r2SCAN+rVV10 and r2SCAN gives TlErP2Se6 [P21] a strongest infrared line wavenumber of 426 cm-1, an integrated IR intensity (strongest peak) of 321 km/mol, a total infrared intensity of 1756 km/mol and a highest polar longitudinal optical phonon frequency of 509 cm-1.
PBEsol+SOC gives the Sc-Pt-Ga compound Sc3PtGa5 [P-62m] an ω_p of 2.6 eV, an RMS Fermi speed of 0.42 ×10⁶ m/s, a ħω_ln of 19 meV, a λ-weighted rms phonon frequency √⟨ω²⟩ of 23 meV, a λ⟨ω²⟩ of 82 meV² and a λ-weighted median phonon energy of 23 meV.
r²SCAN gives A-type europium sesquioxide (at 600 kelvin) a force from third-order IFCs as % of that from second-order IFCs at classical thermal displacements of 22, a percent 4-phonon contribution to τ⁻¹ of heat-carrying phonons of 14 and a coherences' conductivity κ_C as a percentage of total lattice thermal conductivity of 10.
HSE06+SOC gives mercuric sulfide [P6_3/m] an intrinsic Seebeck coefficient at 600 K of -252 μV/K and an intrinsic Seebeck coefficient at 900 K of -195 μV/K.
r²SCAN predicts that moganite (silicon dioxide) has a Si rms displacement from equilibrium along a, ⟨u_a²⟩^(1/2), at 298 K of 0.076 Å, an rms displacement of Si along the b axis at 298 K of 0.080 Å, a root-mean-square displacement of silicon along the c axis at 298 K of 0.078 Å, an O rms displacement from equilibrium along a, ⟨u_a²⟩^(1/2), at 298 K of 0.105 Å, an rms displacement of O along the b axis at 298 K of 0.107 Å and a root-mean-square displacement of oxygen along the c axis at 298 K of 0.108 Å.
r²SCAN predicts that F 1s in barium zinc fluoride [Cmc2_1] (reference: LiF, in space group 225) has a core-electron binding energy shift (ΔCEBE) of 0.46 eV, a core-level binding energy shift due to initial-state effects of 1.42 eV and a core-level shift due to final-state effects of -0.97 eV.
HSE06+SOC predicts that hole transport in cesium bismuth bromide perovskite has a thermopower at 600 K for a doping level of 1e+18 cm⁻³ of 650 μV/K, a thermopower at 600 K for a doping level of 1e+19 cm⁻³ of 452 μV/K, a thermopower at 600 K for a doping level of 1e+20 cm⁻³ of 254 μV/K and a thermopower at 600 K for a doping level of 1e+21 cm⁻³ of 57 μV/K.
HSE06+SOC gives conduction-band electrons in mullite-type Bi2Al4O9 a thermopower at 900 K for a doping level of 1e+18 cm⁻³ of -600 μV/K, a thermopower at 900 K for a doping level of 1e+19 cm⁻³ of -402 μV/K, a thermopower at 900 K for a doping level of 1e+20 cm⁻³ of -215 μV/K and a thermopower at 900 K for a doping level of 1e+21 cm⁻³ of -83 μV/K.
HSE06 predicts that MnN2S2 [P-1] has a clamped-ion dielectric permittivity ε(∞) of 7.95, a refractive index n of 2.82, a refractive index anisotropy (Δn) of 1.535, a sub-bandgap reflectance of 0.227 and an electronic polarizability of 15.5 Å³ per formula unit.
r2SCAN+rVV10 gives titanium(IV) iodate [P-1] (at 300 kelvin) an intragrain lattice thermal conductivity along a for a grain size of 100 nm of 2.2 W/(m K), a grain-interior phonon thermal conductivity parallel to b at 100 nm grain size of 1.3 W/(m K) and a c-axis lattice thermal conductivity of a single 100 nm grain of 1.4 W/(m K).
r²SCAN predicts that the Ni-Ir compound Ni8Ir [I4/mmm] has a one-dimensional rms displacement of Ni atoms at 298 K of 0.065 Å and a one-dimensional rms displacement of Ir atoms at 298 K of 0.056 Å.
r2SCAN+SOC predicts that conduction-band electrons in In3AsTe3 [Cm] (remark: The undoped crystal's own electrons and holes change the coefficient by 10 μV/K or more up to 10¹⁸ per cm³ at 300 K, up to 10¹⁹ at 600 K and up to 10¹⁹ at 900 K, and the second set's often at heavier doping and lower temperature too. Those values hang on the gap, and on giving electrons and holes the same relaxation time. r2SCAN usually makes a gap too narrow. HSE06 gives these bands a gap of 0.37 eV) has a thermopower at 900 K for a doping level of 1e+18 cm⁻³ of -76 μV/K, a thermopower at 900 K for a doping level of 1e+19 cm⁻³ of -106 μV/K and a thermopower at 900 K for a doping level of 1e+20 cm⁻³ of -105 μV/K.
r2SCAN+rVV10 predicts that ordered ZnTe0.5Se0.5 [P-4m2] has an α_V/3 at 100 K of 4.5 ppm/°C, an α_V/3 at 200 K of 7.3 ppm/°C, an α_V/3 at 300 K of 8.1 ppm/°C, an α_V/3 at 400 K of 8.3 ppm/°C, an α_V/3 at 500 K of 8.4 ppm/°C and an α_V/3 at 700 K of 8.6 ppm/°C.
r2SCAN+SOC predicts that Zn2SnSiAs4 [I-42m] (remark: The undoped crystal's own electrons and holes change the coefficient by 10 μV/K or more up to 10¹⁹ per cm³ at 600 K and up to 10¹⁹ at 900 K, and the second set's often at heavier doping and lower temperature too. Those values, of which some even have their sign reversed, hang on the gap, and on giving electrons and holes the same relaxation time. r2SCAN usually makes a gap too narrow. HSE06 gives these bands a gap of 0.69 eV) has a relaxation-time-normalized electrical conductivity of the undoped crystal parallel to the a axis at 300 K of 0.0038 ×10¹⁸ per Ω m s, a relaxation-time-normalized electrical conductivity of the undoped crystal parallel to the a axis at 600 K of 0.24 ×10¹⁸ per Ω m s, a relaxation-time-normalized electrical conductivity of the undoped crystal parallel to the a axis at 900 K of 1.3 ×10¹⁸ per Ω m s, an intrinsic electrical conductivity in the c direction divided by the relaxation time at 300 K of 0.0023 ×10¹⁸ per Ω m s, an intrinsic electrical conductivity in the c direction divided by the relaxation time at 600 K of 0.15 ×10¹⁸ per Ω m s and an intrinsic electrical conductivity in the c direction divided by the relaxation time at 900 K of 0.79 ×10¹⁸ per Ω m s.
PBEsol+SOC gives the La-Mg-Pt compound LaMgPt4 [F-43m] an RMS Fermi speed of 0.42 ×10⁶ m/s, a ħω_ln of 7.9 meV, a λ-weighted rms phonon frequency √⟨ω²⟩ of 10 meV, a λ⟨ω²⟩ of 56 meV², a λ-weighted median phonon energy of 7.3 meV and a highest phonon energy ħω_max of 29 meV.
r²SCAN predicts that the sodium osmium hydride Na3OsH7 [P4_2/mnm] has a shortest Os–H bond length of 1.65 Å and a shortest Na–H bond length of 2.18 Å.